Formula  Symmetry  Case  Method  Formation energy [eV/atom]
MgNa2SiS4  I-42m  -  r2SCAN  -1.27
TlScTe2  I4/mcm  -  r²SCAN+rVV10  -0.91
BiTlO2  Pmm2  -  HSE06  -0.86
SnMgS2  I41/amd  -  r²SCAN+rVV10  -0.97
NiSi4  P3m1  -  r2SCAN  -0.10
PtIr4NiHf2  P4/mmm  -  r2SCAN  -0.83
AcLaO2  P4/mmm  -  r2SCAN  -2.91
CdZrN2  P3m1  -  r²SCAN+D4  -0.98
TmAgS2  I41md  -  r²SCAN+rVV10  -1.56
RhLiS2  P-3m1  -  r2SCAN  -0.97
NbNaTe2  R3m  -  r2SCAN  -0.76
HgI2O6  P3  -  r²SCAN+rVV10  -0.38
ZnSrPH  P3m1  -  r2SCAN  -0.85
ZrZnN2  R-3m  -  r²SCAN+D4  -1.15
Al2Ru3B2  Cmmm  spin-restricted  r2SCAN  -0.21
Hf2SrBaO6  Cmcm  -  r2SCAN  -3.64
AlInSe3  R3m  -  r²SCAN+rVV10  -0.82
RhKTe2  R-3m  -  r²SCAN+rVV10  -0.73
BaK4P2Se  I4/mcm  -  r²SCAN+rVV10  -0.91
NbHfSi  Pnma  -  PBEsol  -0.77
SnIn2La  P4/mmm  -  r2SCAN  -0.60
HoPS4  I41/acd  -  r²SCAN+rVV10  -1.23
Al4IrGe  I4/mcm  -  r2SCAN  -0.31
K3Bi2P3O12  C2/c  -  r2SCAN  -2.26